{"formula": "UCuP2", "sg": "I4/mmm, no. 139", "xc": "DFT-r2SCAN", "crystallographic density Dx [g/cc]": 8.85, "ΔE vs. competing phases [meV atom⁻¹]": 16, "cohesive energy per atom [eV/atom]": 4.83, "density of states at the Fermi level [per eV per atom]": 0.65, "expt.": "UCuP2 (tetragonal): density = 9.01 g/cm³"}
{"formula": "Ti5SnS4", "sg": "P-6m2", "xc": "DFT-PBE", "ΔEf [eV/atom]": -1.15}
{"formula": "Mn6PdAu2", "sg": "Immm, no. 71", "case": "double counting: fixed, kelvin: 600", "xc": "PBEsol+DMFT at 600 K with a fixed double counting", "proportion of states on the magnetic ions at the poorer edge of the DMFT band gap, defined as 0 if the gap is absent or set by a broad band [%]": 0.0}
{"formula": "CuAuBr4", "sg": "P42/m, no. 84", "xc": "r2SCAN+rVV10", "ΔEf [eV/atom]": -0.26}
{"formula": "Rb2MgCrF6", "sg": "Cmmm, no. 65", "xc": "r2SCAN+U", "theoretical direct band gap [eV]": 2.28}
{"formula": "Cd(NH2)I", "sg": "Pmm2", "xc": "DFT-HSE06", "theoretical E_gap [eV]": 2.61}
{"formula": "BeP2O6", "sg": "I-42d, no. 122", "xc": "DD-r2SCANH", "theoretical E_gap [eV]": 11.09}
{"formula": "LaMnGa", "sg": "Amm2, no. 38", "xc": "DFT-PBE", "crystallographic density Dx [g/cc]": 6.44, "ΔE vs. competing phases [meV atom⁻¹]": 178, "cohesive energy per atom [eV/atom]": 3.81, "density of states at the Fermi level [per eV per atom]": 0.73}
{"formula": "RaBa2Po3O9", "sg": "P-3m1, no. 164", "xc": "DFT-HSE06", "theoretical E_gap [eV]": 0.00}
{"formula": "Li7Fe7Mo2O16", "sg": "C2/m, no. 12", "xc": "r2SCAN+U", "crystallographic density Dx [g/cc]": 4.83}
{"formula": "HoNiC2", "sg": "Amm2, no. 38", "xc": "DFT-r2SCAN", "ΔEf [eV/atom]": -0.47}
{"formula": "La2MgMoO6", "sg": "P-1, no. 2", "xc": "r2SCAN+U", "magnetic moment per atom [μB/atom]": 0.00}